DFT results

[PBE] SbNbS4 (P2/m), sheet, 2 layers: D(E) averaged from about 0.2 eV below to about 0.2 eV above EF = 0.178 states/eV per atom
[r2SCAN] Zr3Ti2VC6 (C2/m), (010) face, 14.3 Å thick: D(E) averaged from about 0.2 eV below to about 0.2 eV above EF = 0.282 states/eV per atom
[PBE+D3(BJ)] Hf3SSe3Te2 (Cm): D(E) averaged from about 0.2 eV below to about 0.2 eV above EF = 0.170 states/eV per atom
[PBE] B2 FeCo (Pm-3m), (110) face, 4.0 Å thick: D(E) averaged from about 0.2 eV below to about 0.2 eV above EF = 0.792 states/eV per atom, spin polarisation in the vicinity of the Fermi level = -57.61 %, maximum spin magnetic moment on a single atom = 2.871 Bohr magnetons
[PBE] GeSi4C (Imm2), (010) surface, 7.3 Å film: D(E) averaged from about 0.2 eV below to about 0.2 eV above EF = 0.200 states/eV per atom
[r2SCAN] NiAs-type platinum monobismuthide (P6_3/mmc), (11-20) face, 8.7 Å thick: D(E) averaged from about 0.2 eV below to about 0.2 eV above EF = 0.475 states/eV per atom
[LDA (VWN)] Cu3Au-type MnPt3, (111) face, 11.3 Å thick: D(E) averaged from about 0.2 eV below to about 0.2 eV above EF = 0.990 states/eV per atom, spin polarisation in the vicinity of the Fermi level = 7.80 %, maximum spin magnetic moment on a single atom = 3.934 Bohr magnetons
[PBEsol] L10 CoNi, (110) face, 5.1 Å thick: D(E) averaged from about 0.2 eV below to about 0.2 eV above EF = 1.544 states/eV per atom, spin polarisation in the vicinity of the Fermi level = -82.72 %, maximum spin magnetic moment on a single atom = 1.903 Bohr magnetons
[PBE] rock-salt TiN (Fm-3m), (001) surface, 18.9 Å film: D(E) averaged from about 0.2 eV below to about 0.2 eV above EF = 0.404 states/eV per atom
[r2SCAN+D3(BJ)] 1T-TaS2 (P-3m1): D(E) averaged from about 0.2 eV below to about 0.2 eV above EF = 0.510 states/eV per atom, average vF = 5.255 10⁵ m/s
[optB88-vdW] LaFe2Ge2 (I4/mmm), (100) face, 8.2 Å thick (remark: doubtful): D(E) averaged from about 0.2 eV below to about 0.2 eV above EF = 1.425 states/eV per atom
[PBE] NbMnGe4, (100) thin film, thickness ≈ 8 Å, indexed as {001} in the underlying tetragonal cell, Sn substituted for the outermost Ge: D(E) averaged from about 0.2 eV below to about 0.2 eV above EF = 0.668 states/eV per atom, spin polarisation in the vicinity of the Fermi level = -10.03 %, maximum spin magnetic moment on a single atom = 2.398 Bohr magnetons